Computed values

Formula	Space group	Functional	E_surf [J m⁻²]
Sr3NPo(310) surface	Pm-3m	r²SCAN+rVV10	0.43